{"compound": "FeNi2W", "space_group": "P4/mmm", "method": "HSE", "remark": "doubtful: it includes the strain energy of another functional's geometry", "enthalpy of mixing ΔH_mix from the Pm-3m end members Fe3W and Ni3W [meV per atom]": 62.97}
{"compound": "Fe2NiW", "space_group": "P4/mmm", "method": "vdW-DF2", "remark": "doubtful: it includes the strain energy of another functional's geometry", "enthalpy of mixing ΔH_mix from the Pm-3m end members Fe3W and Ni3W [meV per atom]": -80.30}